rev-vdW-DF2 gives Te_As in cubic SiAs2 (1 in every 16 substituted) (remark: doubtful: it includes the strain energy of another functional's geometry) a substitution energy of 0.6 eV. SevenNet-l3i5 (machine-learned potential) predicts that S substituting for N in Ti4C3N (R-3m) (1 in 4) has a substitution energy of 1.6 eV. MACE-MPA-0 (machine-learned potential) predicts that N_O (next to 1 Si and 2 Ti) in TiSiO4 (No. 65) (1 in every 16 substituted) has a substitution energy of 4.5 eV. DFT (r2SCAN) predicts that Nb_Zr (8-fold site) in Zr3TiO8 (No. 121) (1 in every 12 substituted) has a substitution energy of 3.3 eV. DFT (PBE) gives Pb substituting for In in InBi (P4/nmm) (1 in 16) a substitution energy of 0.1 eV. DFT (PBEsol) gives Hf_Sc (site 1 of 2) in Sc2InN3 (No. 164) (1 in every 12 substituted) (remark: doubtful: it includes the strain energy of another functional's geometry) a substitution energy of -0.3 eV. MACE-MPA-0+D3(BJ) (machine-learned potential) gives N_S (site 1 of 2) in 4H-SnS2 (1 in every 16 substituted) a substitution energy of 2.7 eV. DFT (PBE) predicts that In_Zn in SrPdZnSi2 (No. 119) (1 in every 5 substituted) has a substitution energy of 0.5 eV. PET-OMat-S+D3(BJ) (machine-learned potential) predicts that Cl_S in molybdenite (MoS2) (No. 194) (doped at 1 in 16, biaxially strained by +3.6% in the (0001) plane) has a substitution energy of 0.4 eV. DFT (LDA) predicts that Ru_Ta in TaNbO5 (No. 6) (1 in every 4, with +2.4% equibiaxial strain parallel to (001) in the ordered crystal's frame) (remark: doubtful: it includes the strain energy of another functional's geometry) has a substitution energy of 7.8 eV. optB88-vdW gives Ta_W in hexagonal WN (No. 187) (1 in every 18 substituted) (remark: doubtful: it includes the strain energy of another functional's geometry) a substitution energy of -2.2 eV. PBE+D3(BJ) predicts that Sb substituting for Te in In2Ga2Se3Te (P3m1) (1 in 4) has a substitution energy of 0.9 eV. PET-MAD-S 1.6 (machine-learned potential) predicts that Ge_Ga (9-fold site) in Ti5Ga4 (No. 193) (1 in every 16 substituted) has a substitution energy of -0.7 eV. DFT (LDA) gives As_Te in HgZnSeTe (No. 25) (1 in every 8 substituted) (remark: doubtful: it includes the strain energy of another functional's geometry) a substitution energy of 0.8 eV. vdW-DF-cx predicts that P substituting for O (site 1 of 2) in MnCr2O4 (I41md) (1 in 16) (remark: doubtful: it includes the strain energy of another functional's geometry) has a substitution energy of 5.1 eV. DFT (PBEsol) gives Si substituting for As in ThCr2Si2-type BaRu2As2 (I4/mmm) (1 in 10) (remark: doubtful: it includes the strain energy of another functional's geometry) a substitution energy of 0.1 eV.